Computed values

| Formula | Space group | Theory | V/N [Å3/atom] |
|---|---|---|---|
| Ca2PCl | Fd-3m, #227 | HSE06 hybrid DFT | 25.8 |
| Th3SnO7 | P4/nmm | r2SCAN meta-GGA | 15.4 |
| OsIr | P4/mmm, #123 | r2SCAN meta-GGA | 14.1 |
| V2Ge2N | P63/mmc, #194 | r2SCAN meta-GGA | 13.1 |